Relaxed structures from a DFT study of Mo((CH3)3CN)2(N(CH3)2)2 adsorbed on Mo(110) precovered with 5.7 CH3 per nm²

They can include metastable forms and reference structures, such as a clean host or a free molecule. Learned potentials proposed many of the starting structures, and made any amorphous part.

A slab (C22H60Mo101N4), relaxed in rev-vdW-DF2 with the first 50 atoms held:
187
Lattice="13.6343 0 0 -4.5448 12.8545 0 0 0 30" pbc="T T F"
Mo 0 0 6
Mo 2.727 0 6
Mo 5.454 0 6
Mo 8.181 0 6
Mo 10.907 0 6
Mo -0.909 2.571 6
Mo 1.818 2.571 6
Mo 4.545 2.571 6
Mo 7.272 2.571 6
Mo 9.998 2.571 6
Mo -1.818 5.142 6
Mo 0.909 5.142 6
Mo 3.636 5.142 6
Mo 6.363 5.142 6
Mo 9.089 5.142 6
Mo -2.727 7.713 6
Mo 0 7.713 6
Mo 2.727 7.713 6
Mo 5.454 7.713 6
Mo 8.181 7.713 6
Mo -3.636 10.284 6
Mo -0.909 10.284 6
Mo 1.818 10.284 6
Mo 4.545 10.284 6
Mo 7.272 10.284 6
Mo 0.909 1.286 8.226
Mo 3.636 1.286 8.226
Mo 6.363 1.286 8.226
Mo 9.089 1.286 8.226
Mo 11.816 1.286 8.226
Mo 0 3.856 8.226
Mo 2.727 3.856 8.226
Mo 5.454 3.856 8.226
Mo 8.181 3.856 8.226
Mo 10.907 3.856 8.226
Mo -0.909 6.427 8.226
Mo 1.818 6.427 8.226
Mo 4.545 6.427 8.226
Mo 7.272 6.427 8.226
Mo 9.999 6.427 8.226
Mo -1.818 8.998 8.226
Mo 0.909 8.998 8.226
Mo 3.636 8.998 8.226
Mo 6.363 8.998 8.226
Mo 9.089 8.998 8.226
Mo -2.727 11.569 8.226
Mo 0 11.569 8.226
Mo 2.727 11.569 8.226
Mo 5.454 11.569 8.226
Mo 8.181 11.569 8.226
Mo 8.184 0.001 10.398
Mo 1.843 2.56 10.436
Mo 4.57 2.563 10.43
Mo 7.275 2.561 10.428
Mo 0.903 5.15 10.426
Mo 3.649 5.142 10.45
Mo 11.812 5.129 10.411
Mo 0.021 7.728 10.428
Mo 8.155 7.71 10.43
Mo 10.897 7.708 10.443
Mo -3.631 10.294 10.432
Mo 0.922 12.838 10.439
Mo 0.007 -0.001 10.46
Mo 10.903 0.004 10.464
Mo 9.989 2.578 10.452
Mo 12.714 2.555 10.458
Mo 6.375 5.118 10.502
Mo 9.086 5.139 10.468
Mo 5.432 7.727 10.479
Mo 2.702 7.75 10.498
Mo -0.879 10.26 10.485
Mo 1.812 10.289 10.53
Mo 4.519 10.3 10.457
Mo 7.261 10.301 10.455
Mo -1.769 12.832 10.451
Mo 6.439 1.3 12.523
Mo 9.175 1.329 12.543
Mo 0.065 3.902 12.538
Mo -0.96 6.387 12.53
Mo 9.131 9.028 12.535
Mo 0.91 1.227 12.574
Mo 3.61 1.3 12.595
Mo 2.716 3.813 12.55
Mo 10.946 3.848 12.64
Mo 1.752 6.378 12.595
Mo 4.464 6.388 12.569
Mo 9.999 6.457 12.552
Mo -1.766 8.986 12.563
Mo 6.277 8.95 12.568
Mo -2.785 11.535 12.582
Mo 5.464 11.598 12.6
Mo 11.909 1.361 12.719
Mo 5.436 3.888 12.702
Mo 7.329 6.499 12.745
Mo 8.118 11.512 12.701
Mo 2.737 11.554 12.673
Mo 8.059 3.964 12.77
Mo 0.861 8.906 12.893
Mo 3.6 9.066 12.946
Mo 0.062 11.687 12.974
C 11.259 5.681 14.308
C 9.44 10.595 14.326
C 10.476 2.059 14.434
C 6.679 2.693 14.396
C 1.503 4.483 14.367
H 2.785 1.046 14.505
C 4.694 5.033 14.537
C 6.83 7.803 14.545
H 9.46 9.469 14.549
H -3.102 10.877 14.489
C -0.206 1.46 14.606
H 6.544 1.575 14.565
H 9.416 1.696 14.588
H 4.172 6.039 14.566
H -1.359 6.104 14.551
H 6.264 8.78 14.586
C 6.726 11.608 14.57
H 0.91 1.564 14.695
H 0.439 4.245 14.657
C 8.177 5.253 14.706
H 1.666 5.52 14.748
H -1.893 8.24 14.735
H 5.622 11.84 14.662
H 4.481 1.747 14.773
H 11.282 4.71 14.845
H 7.665 2.879 14.861
H 10.451 3.073 14.882
H 8.961 4.507 14.946
H 10.566 6.33 14.885
N 0.698 9.031 14.876
N 0.086 11.923 14.944
H 2.107 3.831 15.027
H 8.646 6.203 14.997
Mo 1.758 10.684 14.989
H 8.161 0.288 15.07
H -0.577 2.368 15.107
H 5.957 3.152 15.091
H 3.973 4.413 15.091
H 7.751 8.012 15.115
H 6.882 10.689 15.15
H 7.17 12.435 15.14
H 13.199 0.59 15.238
C 3.602 1.28 15.243
H 11.048 1.456 15.156
H 5.566 5.168 15.193
H 6.188 7.145 15.153
N 3.508 9.076 15.188
H 8.966 10.996 15.237
H 2.344 7.302 15.253
H -1.666 9.934 15.323
H 7.337 5.082 15.394
H 0.127 6.498 15.417
C -1.602 8.878 15.6
H -2.627 12.125 15.706
C 3.091 7.832 15.847
H 4.875 10.582 15.823
H 3.163 2.012 15.939
C -0.573 12.824 15.939
H 3.959 7.173 16.021
C -0.159 8.572 16.007
C 8.138 0.071 16.145
H 5.417 8.905 16.134
C 4.55 9.581 16.092
C -0.001 7.078 16.335
H -2.326 8.665 16.404
N 2.783 11.756 16.398
C -1.888 12.253 16.503
H 4.638 12.768 16.494
H 7.765 0.967 16.688
H 5.787 0.806 16.834
H 2.671 8.05 16.848
H -0.899 6.714 16.86
H 0.867 6.886 16.979
H -1.748 11.3 17.026
C 4.843 0.347 17.144
H 4.16 9.604 17.121
H 2.238 0.118 17.225
H 0.122 10.42 17.166
C 0.148 9.333 17.307
H 1.131 9.043 17.702
H 4.29 1.077 17.757
C 2.88 11.459 17.815
H 0.51 12.335 17.78
H -0.6 9.071 18.073
H 2.357 10.538 18.093
H 3.939 11.365 18.13
H 2.457 12.286 18.42

A slab (C22H60Mo101N4), relaxed in rev-vdW-DF2 with the first 50 atoms held:
187
Lattice="13.6343 0 0 -4.5448 12.8545 0 0 0 30" pbc="T T F"
Mo 0 0 6
Mo 2.727 0 6
Mo 5.454 0 6
Mo 8.181 0 6
Mo 10.907 0 6
Mo -0.909 2.571 6
Mo 1.818 2.571 6
Mo 4.545 2.571 6
Mo 7.272 2.571 6
Mo 9.998 2.571 6
Mo -1.818 5.142 6
Mo 0.909 5.142 6
Mo 3.636 5.142 6
Mo 6.363 5.142 6
Mo 9.089 5.142 6
Mo -2.727 7.713 6
Mo 0 7.713 6
Mo 2.727 7.713 6
Mo 5.454 7.713 6
Mo 8.181 7.713 6
Mo -3.636 10.284 6
Mo -0.909 10.284 6
Mo 1.818 10.284 6
Mo 4.545 10.284 6
Mo 7.272 10.284 6
Mo 0.909 1.286 8.226
Mo 3.636 1.286 8.226
Mo 6.363 1.286 8.226
Mo 9.089 1.286 8.226
Mo 11.816 1.286 8.226
Mo 0 3.856 8.226
Mo 2.727 3.856 8.226
Mo 5.454 3.856 8.226
Mo 8.181 3.856 8.226
Mo 10.907 3.856 8.226
Mo -0.909 6.427 8.226
Mo 1.818 6.427 8.226
Mo 4.545 6.427 8.226
Mo 7.272 6.427 8.226
Mo 9.999 6.427 8.226
Mo -1.818 8.998 8.226
Mo 0.909 8.998 8.226
Mo 3.636 8.998 8.226
Mo 6.363 8.998 8.226
Mo 9.089 8.998 8.226
Mo -2.727 11.569 8.226
Mo 0 11.569 8.226
Mo 2.727 11.569 8.226
Mo 5.454 11.569 8.226
Mo 8.181 11.569 8.226
Mo 8.184 0.001 10.396
Mo -0.907 2.579 10.428
Mo 1.826 2.568 10.449
Mo 4.56 2.551 10.422
Mo 10.004 2.575 10.43
Mo 3.638 5.147 10.449
Mo 0.897 5.165 10.437
Mo 11.807 5.161 10.446
Mo 5.398 7.747 10.447
Mo 8.179 7.699 10.449
Mo -3.612 10.28 10.429
Mo 4.516 10.287 10.445
Mo -1.761 12.825 10.44
Mo 0.934 12.847 10.444
Mo 6.357 12.842 10.414
Mo 7.272 2.579 10.463
Mo 6.358 5.116 10.474
Mo 9.084 5.134 10.482
Mo 0.011 7.723 10.452
Mo 10.893 7.718 10.489
Mo 2.694 7.754 10.495
Mo -0.863 10.254 10.482
Mo 1.809 10.288 10.53
Mo 7.287 10.267 10.475
Mo -4.542 12.847 10.461
Mo 0.938 1.259 12.548
Mo 9.121 1.326 12.522
Mo 2.734 3.829 12.526
Mo 10.878 3.762 12.524
Mo 7.243 6.421 12.476
Mo -2.726 11.538 12.533
Mo 3.612 1.286 12.585
Mo 6.417 1.318 12.554
Mo -0.029 3.831 12.633
Mo -1.005 6.351 12.6
Mo 1.741 6.369 12.606
Mo 4.498 6.421 12.583
Mo -1.764 8.987 12.567
Mo 6.321 9.015 12.601
Mo 5.474 11.624 12.559
Mo 8.195 11.565 12.65
Mo 11.907 1.2 12.655
Mo 5.419 3.899 12.723
Mo 9.993 6.446 12.742
Mo 2.757 11.56 12.668
Mo 8.195 3.854 12.818
Mo 9.005 9.014 12.76
Mo 0.885 8.916 12.897
Mo 3.642 9.049 12.917
Mo 0.083 11.68 12.99
C 9.664 10.753 14.309
C -0.212 2.048 14.402
C 9.613 2.879 14.389
C 1.704 4.71 14.357
C 8.238 5.748 14.393
C 6.8 12.339 14.388
H 2.661 0.817 14.54
C 6.41 2.692 14.482
H 10.728 3.09 14.502
H -2.932 11.196 14.491
H 6.467 1.564 14.607
H 9.555 1.761 14.558
C 4.955 5.188 14.576
H -1.235 5.956 14.62
C 11.272 5.97 14.566
H 4.611 6.271 14.618
H 6.574 8.386 14.552
C 7.614 8.835 14.571
H 9.828 9.682 14.633
H 5.747 11.939 14.562
H 11.207 0.539 14.723
H 4.251 1.735 14.711
H 2.017 5.733 14.697
H 7.335 6.33 14.683
H 0.728 1.61 14.816
H -0.253 3.1 14.767
H 2.448 4.023 14.823
H 9.088 6.304 14.836
H -1.759 8.39 14.774
H 0.756 4.528 14.891
N 0.806 9.068 14.886
H 12.621 1.574 14.991
H 7.323 3.031 14.994
H 8.166 4.822 14.987
H 11.015 5 15.019
Mo 1.861 10.719 14.976
N 0.141 11.927 14.96
H 8.198 0.4 15.097
N 3.612 9.114 15.141
H 9.074 11.179 15.137
C 3.454 1.18 15.241
H 5.592 2.982 15.156
H 4.19 4.678 15.181
H 5.873 5.206 15.18
H 8.143 8.092 15.185
H 7.537 9.755 15.164
H 7.373 11.872 15.208
H 10.994 6.751 15.293
H 9.224 3.263 15.351
H 2.384 7.412 15.389
H -1.496 10.06 15.397
H 0.209 6.565 15.452
H 5.191 10.504 15.47
C -1.463 8.998 15.656
H 2.969 1.894 15.927
C 3.195 7.929 15.897
C 4.767 9.599 15.906
H 4.041 7.234 16.045
C -0.028 8.639 16.046
H 5.546 8.824 15.959
C -0.511 12.821 15.969
H -2.515 11.898 16.073
C 8.238 0.113 16.155
C 0.106 7.143 16.374
N 2.916 11.769 16.377
H 4.756 12.806 16.44
H -2.191 8.786 16.459
H 5.88 0.962 16.609
C -1.694 12.188 16.737
H 7.878 0.964 16.775
H -0.786 6.792 16.914
H 2.862 8.215 16.914
H 4.482 9.798 16.948
C 4.993 0.494 17.045
H 0.982 6.941 17.003
H 0.398 10.473 17.196
C 0.325 9.388 17.343
H -1.401 11.319 17.334
H 2.452 0.09 17.432
H 4.466 1.253 17.646
H 0.761 12.55 17.727
H 1.27 9.02 17.761
C 3.046 11.414 17.779
H 2.623 10.43 18.007
H -0.456 9.2 18.097
H 4.109 11.411 18.091
H 2.543 12.16 18.428

A slab (C22H60Mo101N4), relaxed in rev-vdW-DF2 with the first 50 atoms held:
187
Lattice="13.6343 0 0 -4.5448 12.8545 0 0 0 30" pbc="T T F"
Mo 0 0 6
Mo 2.727 0 6
Mo 5.454 0 6
Mo 8.181 0 6
Mo 10.907 0 6
Mo -0.909 2.571 6
Mo 1.818 2.571 6
Mo 4.545 2.571 6
Mo 7.272 2.571 6
Mo 9.998 2.571 6
Mo -1.818 5.142 6
Mo 0.909 5.142 6
Mo 3.636 5.142 6
Mo 6.363 5.142 6
Mo 9.089 5.142 6
Mo -2.727 7.713 6
Mo 0 7.713 6
Mo 2.727 7.713 6
Mo 5.454 7.713 6
Mo 8.181 7.713 6
Mo -3.636 10.284 6
Mo -0.909 10.284 6
Mo 1.818 10.284 6
Mo 4.545 10.284 6
Mo 7.272 10.284 6
Mo 0.909 1.286 8.226
Mo 3.636 1.286 8.226
Mo 6.363 1.286 8.226
Mo 9.089 1.286 8.226
Mo 11.816 1.286 8.226
Mo 0 3.856 8.226
Mo 2.727 3.856 8.226
Mo 5.454 3.856 8.226
Mo 8.181 3.856 8.226
Mo 10.907 3.856 8.226
Mo -0.909 6.427 8.226
Mo 1.818 6.427 8.226
Mo 4.545 6.427 8.226
Mo 7.272 6.427 8.226
Mo 9.999 6.427 8.226
Mo -1.818 8.998 8.226
Mo 0.909 8.998 8.226
Mo 3.636 8.998 8.226
Mo 6.363 8.998 8.226
Mo 9.089 8.998 8.226
Mo -2.727 11.569 8.226
Mo 0 11.569 8.226
Mo 2.727 11.569 8.226
Mo 5.454 11.569 8.226
Mo 8.181 11.569 8.226
Mo 1.843 2.566 10.44
Mo 4.565 2.575 10.434
Mo 7.278 2.558 10.419
Mo 11.813 5.133 10.411
Mo 0.904 5.151 10.428
Mo 0.023 7.726 10.431
Mo 8.153 7.706 10.424
Mo 10.894 7.711 10.446
Mo -3.633 10.294 10.433
Mo 7.264 10.307 10.441
Mo 0.917 12.838 10.436
Mo 3.638 12.853 10.395
Mo 0.008 0.002 10.46
Mo 10.9 0.004 10.465
Mo 9.991 2.578 10.451
Mo 12.711 2.555 10.456
Mo 3.639 5.143 10.455
Mo 6.363 5.138 10.523
Mo 9.1 5.138 10.458
Mo 2.716 7.736 10.53
Mo 5.425 7.728 10.459
Mo -0.881 10.259 10.487
Mo 1.81 10.287 10.527
Mo 4.513 10.293 10.462
Mo -1.773 12.832 10.453
Mo 6.426 1.293 12.508
Mo 9.176 1.324 12.543
Mo 0.06 3.905 12.528
Mo -0.971 6.396 12.531
Mo 6.29 8.981 12.524
Mo 9.108 9.012 12.548
Mo 0.91 1.235 12.576
Mo 3.595 1.295 12.593
Mo 2.714 3.832 12.561
Mo 10.947 3.849 12.643
Mo 1.758 6.392 12.606
Mo 9.991 6.453 12.551
Mo -1.777 8.984 12.567
Mo -2.799 11.523 12.578
Mo 5.453 11.597 12.596
Mo 11.913 1.358 12.718
Mo 5.447 3.851 12.692
Mo 4.554 6.415 12.715
Mo 7.288 6.435 12.671
Mo 8.108 11.511 12.7
Mo 2.729 11.565 12.672
Mo 8.058 3.941 12.768
Mo 0.845 8.909 12.909
Mo 3.526 9.102 12.944
Mo 0.058 11.689 12.98
C 11.25 5.684 14.313
C 6.128 7.466 14.297
C 9.424 10.591 14.322
C 10.469 2.06 14.427
C 6.678 2.688 14.381
C 1.451 4.499 14.363
H 2.782 1.055 14.5
H 6.567 1.565 14.545
H 5.027 7.399 14.526
H 6.334 8.571 14.498
H 9.406 9.46 14.549
H -3.11 10.847 14.479
C -0.209 1.446 14.609
H 9.422 1.659 14.587
H 0.375 4.266 14.62
C 4.546 4.845 14.562
H -1.375 6.124 14.556
C 6.72 11.6 14.566
H 0.907 1.553 14.695
C 8.16 5.239 14.686
H 1.592 5.546 14.731
H 3.845 5.715 14.663
H -1.924 8.245 14.746
H 5.615 11.834 14.654
H 4.486 1.74 14.773
H 7.71 2.872 14.753
H 11.295 4.706 14.838
H 8.476 6.289 14.85
H 10.406 3.079 14.862
H 10.548 6.314 14.898
N 0.665 9.031 14.892
N 0.071 11.928 14.948
H 3.962 4.039 15.03
Mo 1.733 10.683 14.998
H 8.134 0.301 15.092
H -0.58 2.352 15.113
H 2.022 3.869 15.07
H 9.019 4.656 15.058
H 6.867 10.672 15.134
H 7.161 12.421 15.148
H 13.2 0.573 15.239
C 3.599 1.286 15.241
H 11.058 1.484 15.157
H 6.035 3.122 15.161
H 5.396 5.057 15.231
H 6.606 6.999 15.171
N 3.47 9.089 15.21
H 8.963 11.001 15.235
H 2.282 7.337 15.313
H -1.699 9.938 15.335
H 7.308 5.041 15.353
H 0.09 6.495 15.46
C -1.635 8.881 15.612
H -2.64 12.131 15.683
H 4.839 10.605 15.799
H 3.16 2.021 15.935
C 3.048 7.858 15.89
C -0.59 12.828 15.94
C -0.194 8.579 16.025
H 5.439 8.94 16.041
H 3.902 7.175 16.063
C 4.551 9.592 16.067
C 8.112 0.074 16.165
C -0.039 7.088 16.369
H -2.363 8.669 16.414
N 2.765 11.752 16.404
C -1.913 12.264 16.491
H 4.613 12.775 16.512
H 7.735 0.964 16.715
H 5.765 0.806 16.848
H -0.938 6.731 16.896
H 2.649 8.091 16.897
H 0.827 6.903 17.018
H -1.783 11.315 17.023
H 4.225 9.585 17.118
H 2.204 0.135 17.202
C 4.82 0.346 17.152
H 0.095 10.436 17.167
C 0.106 9.351 17.321
H 1.078 9.054 17.733
H 4.264 1.073 17.765
C 2.871 11.427 17.814
H 0.485 12.333 17.786
H -0.657 9.107 18.079
H 2.376 10.483 18.07
H 3.931 11.357 18.129
H 2.421 12.226 18.438

A slab (C22H60Mo101N4), relaxed in rev-vdW-DF2 with the first 50 atoms held:
187
Lattice="13.6343 0 0 -4.5448 12.8545 0 0 0 30" pbc="T T F"
Mo 0 0 6
Mo 2.727 0 6
Mo 5.454 0 6
Mo 8.181 0 6
Mo 10.907 0 6
Mo -0.909 2.571 6
Mo 1.818 2.571 6
Mo 4.545 2.571 6
Mo 7.272 2.571 6
Mo 9.998 2.571 6
Mo -1.818 5.142 6
Mo 0.909 5.142 6
Mo 3.636 5.142 6
Mo 6.363 5.142 6
Mo 9.089 5.142 6
Mo -2.727 7.713 6
Mo 0 7.713 6
Mo 2.727 7.713 6
Mo 5.454 7.713 6
Mo 8.181 7.713 6
Mo -3.636 10.284 6
Mo -0.909 10.284 6
Mo 1.818 10.284 6
Mo 4.545 10.284 6
Mo 7.272 10.284 6
Mo 0.909 1.286 8.226
Mo 3.636 1.286 8.226
Mo 6.363 1.286 8.226
Mo 9.089 1.286 8.226
Mo 11.816 1.286 8.226
Mo 0 3.856 8.226
Mo 2.727 3.856 8.226
Mo 5.454 3.856 8.226
Mo 8.181 3.856 8.226
Mo 10.907 3.856 8.226
Mo -0.909 6.427 8.226
Mo 1.818 6.427 8.226
Mo 4.545 6.427 8.226
Mo 7.272 6.427 8.226
Mo 9.999 6.427 8.226
Mo -1.818 8.998 8.226
Mo 0.909 8.998 8.226
Mo 3.636 8.998 8.226
Mo 6.363 8.998 8.226
Mo 9.089 8.998 8.226
Mo -2.727 11.569 8.226
Mo 0 11.569 8.226
Mo 2.727 11.569 8.226
Mo 5.454 11.569 8.226
Mo 8.181 11.569 8.226
Mo 2.72 0.005 10.445
Mo 10.872 0.019 10.439
Mo -0.906 2.561 10.413
Mo 10.004 2.582 10.413
Mo -1.806 5.144 10.427
Mo 0.894 5.137 10.444
Mo 3.651 5.124 10.45
Mo 6.385 5.153 10.442
Mo -0.017 7.71 10.409
Mo 2.734 7.694 10.419
Mo 1.81 10.274 10.414
Mo 4.507 10.308 10.449
Mo 7.306 2.544 10.464
Mo 1.807 2.576 10.501
Mo 4.573 2.556 10.453
Mo 9.107 5.156 10.459
Mo -2.72 7.708 10.513
Mo 5.452 7.717 10.454
Mo 8.189 7.717 10.452
Mo -3.63 10.281 10.459
Mo -0.949 10.286 10.481
Mo 7.236 10.317 10.471
Mo -4.526 12.846 10.474
Mo 0.937 12.831 10.473
Mo 3.643 12.851 10.48
Mo 3.72 1.316 12.549
Mo 11.848 1.307 12.526
Mo 10.988 3.949 12.464
Mo 1.897 6.429 12.482
Mo 0.852 8.953 12.471
Mo 5.44 3.767 12.553
Mo 8.134 3.861 12.575
Mo 7.201 6.387 12.629
Mo 3.622 8.932 12.576
Mo 6.313 9.03 12.553
Mo 9.004 8.976 12.572
Mo 8.141 11.54 12.576
Mo 0.012 11.634 12.57
Mo 0.879 1.236 12.69
Mo 9.19 1.365 12.735
Mo 2.746 3.843 12.676
Mo -0.994 6.444 12.679
Mo 4.597 6.441 12.7
Mo 9.927 6.505 12.74
Mo -1.774 9.046 12.728
Mo 2.694 11.44 12.747
Mo 0.153 3.808 12.771
Mo -2.748 11.574 12.766
Mo 6.504 1.184 13.013
Mo 5.394 11.641 12.997
C 4.035 2.988 14.298
H 9.207 3.964 14.3
C -0.344 8.089 14.348
C -0.55 2.07 14.356
C 11.329 5.402 14.359
C 3.255 7.243 14.356
H 12.067 1.589 14.513
H 4.071 1.877 14.523
H 5.119 3.27 14.513
H 11.221 4.284 14.527
H -0.146 6.987 14.534
H 2.166 6.978 14.52
H 0.701 8.506 14.514
C 1.776 0.204 14.619
C 5.987 6.185 14.633
C 9.102 7.672 14.597
H 3.278 8.351 14.562
H 8.743 8.751 14.628
H -0.743 3.131 14.653
C 1.334 4.316 14.707
C -2.54 10.237 14.656
H 0.295 10.465 14.748
H 0.483 12.285 14.7
Mo 8.183 0.03 14.819
H 1.911 1.296 14.768
H 7.573 3.188 14.759
H 2.273 4.879 14.842
H 6.979 5.693 14.788
H 10.366 5.811 14.758
H -2.605 9.14 14.799
H -1.789 12.649 14.9
N 6.513 1.182 15.048
N 9.268 1.923 14.965
C 8.655 3.237 14.99
H 5.291 5.428 15.026
H 6.537 9.269 14.963
H -3.516 10.574 15.036
N 2.277 11.188 14.951
H 8.041 11.24 14.967
N 5.343 11.675 14.979
H 0.564 5.019 15.073
H -1.571 5.684 15.134
H 8.276 7.156 15.107
H 0.026 1.673 15.205
H 3.508 3.401 15.17
C 0.845 11.336 15.159
H 3.734 6.831 15.261
H 5.934 7.077 15.275
H 9.957 7.677 15.3
H -0.881 8.414 15.253
H -1.754 10.595 15.339
H 1.365 3.453 15.395
H -3.518 12.716 15.352
H 3.744 9.874 15.685
H 2.065 9.251 15.818
H 10.997 2.757 15.921
C 2.708 10.147 15.884
C 7.631 11.584 15.941
H 10.86 0.975 15.979
C 10.296 1.908 16.011
H 8.769 3.758 15.958
C 6.231 9.569 15.986
H 7.734 12.675 15.989
C 6.173 11.106 16.067
H 5.274 9.086 16.218
H 0.572 11.385 16.232
H 4.168 0.339 16.297
H 6.024 3.646 16.285
C 6.108 1.436 16.478
H 3.997 2.06 16.666
H 6.987 9.175 16.685
H 8.254 11.142 16.735
C 4.619 1.174 16.836
H 2.629 10.499 16.933
H 9.823 1.997 17.011
C 6.382 2.876 16.98
H 8.041 0.57 17.109
H 7.446 3.045 17.178
H 2.089 12.323 17.332
C 6.963 0.512 17.373
C 5.641 11.492 17.461
H 4.607 11.149 17.596
H 5.674 12.578 17.622
H 4.561 0.944 17.913
H 5.848 3.014 17.934
H 6.255 11.021 18.244
H 6.91 0.835 18.426

A slab (C22H60Mo101N4), relaxed in rev-vdW-DF2 with the first 50 atoms held:
187
Lattice="13.6343 0 0 -4.5448 12.8545 0 0 0 30" pbc="T T F"
Mo 0 0 6
Mo 2.727 0 6
Mo 5.454 0 6
Mo 8.181 0 6
Mo 10.907 0 6
Mo -0.909 2.571 6
Mo 1.818 2.571 6
Mo 4.545 2.571 6
Mo 7.272 2.571 6
Mo 9.998 2.571 6
Mo -1.818 5.142 6
Mo 0.909 5.142 6
Mo 3.636 5.142 6
Mo 6.363 5.142 6
Mo 9.089 5.142 6
Mo -2.727 7.713 6
Mo 0 7.713 6
Mo 2.727 7.713 6
Mo 5.454 7.713 6
Mo 8.181 7.713 6
Mo -3.636 10.284 6
Mo -0.909 10.284 6
Mo 1.818 10.284 6
Mo 4.545 10.284 6
Mo 7.272 10.284 6
Mo 0.909 1.286 8.226
Mo 3.636 1.286 8.226
Mo 6.363 1.286 8.226
Mo 9.089 1.286 8.226
Mo 11.816 1.286 8.226
Mo 0 3.856 8.226
Mo 2.727 3.856 8.226
Mo 5.454 3.856 8.226
Mo 8.181 3.856 8.226
Mo 10.907 3.856 8.226
Mo -0.909 6.427 8.226
Mo 1.818 6.427 8.226
Mo 4.545 6.427 8.226
Mo 7.272 6.427 8.226
Mo 9.999 6.427 8.226
Mo -1.818 8.998 8.226
Mo 0.909 8.998 8.226
Mo 3.636 8.998 8.226
Mo 6.363 8.998 8.226
Mo 9.089 8.998 8.226
Mo -2.727 11.569 8.226
Mo 0 11.569 8.226
Mo 2.727 11.569 8.226
Mo 5.454 11.569 8.226
Mo 8.181 11.569 8.226
Mo 5.451 7.739 10.45
Mo 8.182 7.688 10.449
Mo -0.909 10.31 10.45
Mo 1.818 10.258 10.45
Mo 2.725 0.006 10.454
Mo 5.454 0 10.462
Mo 10.906 0.026 10.454
Mo 7.274 2.546 10.452
Mo -0.909 2.571 10.464
Mo 1.823 2.565 10.455
Mo 4.545 2.596 10.452
Mo 9.996 2.577 10.456
Mo 0.91 5.115 10.452
Mo 3.633 5.148 10.453
Mo 6.363 5.142 10.461
Mo 9.094 5.136 10.455
Mo -1.819 5.168 10.45
Mo -2.73 7.719 10.452
Mo 0 7.713 10.461
Mo 2.729 7.705 10.453
Mo -3.632 10.278 10.454
Mo 4.54 10.29 10.455
Mo 7.271 10.283 10.462
Mo 3.639 12.849 10.454
Mo 9.09 12.828 10.451
Mo 3.655 1.221 12.602
Mo 0.896 1.344 12.599
Mo 6.367 1.313 12.609
Mo 11.815 1.26 12.615
Mo 5.451 3.831 12.609
Mo 10.923 3.798 12.604
Mo 0.002 3.883 12.608
Mo 8.165 3.92 12.601
Mo -0.91 6.401 12.605
Mo 4.557 6.366 12.602
Mo 1.802 6.486 12.604
Mo 7.271 6.457 12.601
Mo -1.802 8.938 12.598
Mo 0.912 9.022 12.607
Mo 6.36 8.971 12.607
Mo 9.074 9.058 12.6
Mo -0.003 11.543 12.609
Mo 5.468 11.506 12.601
Mo 2.711 11.63 12.599
Mo 8.182 11.594 12.61
Mo 9.092 1.286 12.683
Mo 2.725 3.856 12.679
Mo 9.998 6.429 12.679
Mo 3.636 8.995 12.677
Mo -2.728 11.569 12.68
C 7.414 0.344 14.407
C 10.753 2.228 14.406
C 1.084 2.929 14.394
C 4.421 4.79 14.42
C 8.322 5.521 14.397
C -1.952 7.37 14.405
C 1.931 8.059 14.423
C 5.288 9.898 14.403
C 9.24 10.63 14.409
C -1.04 12.499 14.421
H 3.64 0.734 14.714
H 0.971 1.837 14.685
H 10.873 3.322 14.698
H 8.203 4.433 14.698
H 4.559 5.879 14.713
H 1.792 6.969 14.714
H -1.813 8.459 14.701
H 9.111 9.539 14.702
H 5.39 10.988 14.696
H 2.729 12.11 14.702
H 8.354 0.637 14.92
H 6.593 0.884 14.937
H 9.822 1.927 14.93
H 2.017 3.24 14.909
H 0.256 3.445 14.934
H 5.245 4.251 14.945
H 3.484 4.493 14.932
H 9.263 5.83 14.896
H 7.504 6.053 14.94
H -1.129 6.83 14.929
H 10.748 7.07 14.922
H 2.865 8.356 14.938
H 1.105 8.596 14.949
H 4.348 9.582 14.901
H -3.456 10.931 14.919
H 8.419 11.159 14.945
H -1.982 12.202 14.924
H 11.575 1.716 14.959
H 6.11 9.377 14.951
H -0.222 11.961 14.958
H 6.599 12.377 15.822
H 13.289 0.578 16.039
H 7.867 2.617 16.247
H -0.783 4.718 16.313
H 10.396 5.029 16.759
C 6.508 12.369 16.93
C 13.166 0.65 17.141
H 6.463 3.353 17.065
C 7.539 3.131 17.163
H 8.087 4.08 17.243
H -0.313 6.215 17.164
H 5.443 12.399 17.193
C -0.527 5.143 17.296
H 6.928 11.404 17.284
H 7.325 0.377 17.388
N 11.759 0.645 17.502
H 0.02 1.571 17.487
H 10.785 6.616 17.491
H 9.154 12.637 17.583
H 0.382 4.646 17.666
C 10.656 5.542 17.698
H 5.93 1.138 18.201
C 7.01 0.936 18.282
C -1.692 4.938 18.281
C 7.799 2.253 18.397
H 9.821 5.415 18.403
N 9.204 1.933 18.488
N 11.77 3.522 18.504
Mo 10.952 1.968 18.731
H 7.183 0.306 19.166
H -1.228 6.687 19.5
H 6.307 3.248 19.642
C -1.362 5.602 19.63
C 7.381 3.006 19.672
H 7.95 3.943 19.765
H -0.434 5.185 20.048
H 11.458 5.43 20.349
N 11.262 1.477 20.619
H 7.579 2.392 20.563
H 9.605 0.174 20.689
H -0.698 2.719 20.907
C 10.415 0.536 21.333
C 12.326 1.996 21.46
H 6.452 12.515 21.681
H 12.987 1.181 21.815
H 9.965 1.011 22.229
H 11.911 2.497 22.358
